SevenNet-0 (machine-learned potential) predicts that O3 Sr1 Zn2 [Immm, no. 71] has a heat of formation of -1.86 eV atom⁻¹.